Simulation summary

Within HSE06 hybrid DFT, Sn2Ge13Si (P3m1, no. 156) (remark: doubtful: it includes the strain energy of another functional's geometry) is found to have a ΔHf of 0.05 eV atom⁻¹.